{"formula": "ordered GeSe0.5S1.5", "sg": "P1, #1", "xc": "DFT (PBEsol)", "enthalpy of formation [eV/atom]": -0.32}
{"formula": "W6C5", "sg": "C2/m, #12", "xc": "DFT (PBEsol)", "bulk modulus [GPa]": 381}
{"formula": "Cu2ZnSnS4", "sg": "I-42m, #121", "xc": "HSEsol", "remark": "doubtful", "theoretical maximum bandgap in the neighbourhood of the Fermi energy [eV]": 0.941}
{"formula": "W3Mo2", "sg": "I4/mmm", "xc": "DFT (PBEsol)", "length of lattice vector a [angstrom]": 3.144, "cell parameter along the c axis [angstrom]": 15.72}
{"formula": "Ag2F", "sg": "P-3m1", "case": "(11-20) surface, 7.2 Å film", "xc": "DFT-LDA", "average nearest-neighbor distance [angstrom]": 2.378, "film thickness measured between the outermost atomic centers [angstrom]": 5.864, "minimum distance between any two atoms [angstrom]": 2.359}
{"formula": "HfTi3N2", "sg": "Amm2", "case": "As substituting for N (next to 1 Hf and 5 Ti), 1 in 8", "xc": "DFT (PBEsol)", "energy of substitution [eV]": 4.26}
{"formula": "PtCuAl4", "sg": "R-3m, #166", "case": "Sn_Al defect (10-fold site), 1-in-16 replacement", "xc": "DFT (PBE)", "remark": "doubtful: it includes the strain energy of another functional's geometry", "energy of substitution [eV]": 0.50}
{"formula": "C54 TiGe2(001) slab", "sg": "Fddd, #70", "case": "13.2 Å thick", "xc": "DFT (PBEsol)", "work function [eV]": 4.17}
{"formula": "Hf3C2N", "sg": "Immm, #71", "case": "neutral H_i defect, 30-atom host supercell, chemical potentials taken from the elemental phases", "xc": "rev-vdW-DF2", "remark": "doubtful: it includes the strain energy of another functional's geometry", "defect formation enthalpy ΔHf [eV]": 1.57}
{"formula": "K3P(0001) slab", "sg": "P6_3/mmc, #194", "case": "14.6 Å thick", "xc": "DFT (PBEsol)", "ionisation energy [eV]": 2.05}
{"formula": "rutile TiO2", "sg": "P42/mnm", "case": "under -1% of biaxial strain in the (001) plane", "measured": "unstrained TiO2 (rutile, P42/mnm): band gap = 3.0 eV", "xc": "HSE06 hybrid DFT", "theoretical maximum bandgap in the neighbourhood of the Fermi energy [eV]": 3.414, "theoretical HOMO-LUMO gap [eV]": 3.414}
{"formula": "NaLuS2(11-20) slab", "sg": "R-3m, #166", "case": "7.7 Å thick", "xc": "HSE06@PBE", "theoretical band gap Eg [eV]": 3.67}